Calculated properties

## Fe2B in I4/mcm, Ru substituting for Fe, 1 in 16
r2SCAN meta-GGA results
remark: doubtful
ΔE_sub: 0.29 eV

## Ga3Al3PAs5 in P1, No. 1, point defect S_As (site 2 of 5), 1 of 10 replaced
r2SCAN meta-GGA results
remark: doubtful
ΔE_sub: 0.34 eV

## beta-LaYbS3, point defect Ba_La, 1 of 6 replaced
TM results
remark: doubtful: it includes the strain energy of another functional's geometry
ΔE_sub: 2.12 eV

## Mo2GaC MAX phase in P6_3/mmc, No. 194, point defect Br_C, 1 of 8 replaced
HSE06 hybrid DFT results
ΔE_sub: 4.37 eV

## Sn3Ge3Si2 in Pm, No. 6, point defect As_Sn (next to 2 Ge, 1 Si and 1 Sn), 1 of 12 replaced
HSE06 hybrid DFT results
ΔE_sub: 0.23 eV

## LaCoGa6 in P4/mmm, No. 123, point defect Ge_Ga (next to 2 Co and 3 Ga), 1 of 24 replaced
HSE06 hybrid DFT results
ΔE_sub: 0.21 eV

## Bi2Sb2Se3Te3, As substituting for Se (3-fold site) in a sheet, 1 in 6
PBEsol+D3 results
remark: doubtful: it includes the strain energy of another functional's geometry
ΔE_sub: 1.37 eV

## VSbO5 in C2/c, Bi substituting for Sb, 1 in 4
DFT-LDA results
remark: doubtful: it includes the strain energy of another functional's geometry
ΔE_sub: 2.49 eV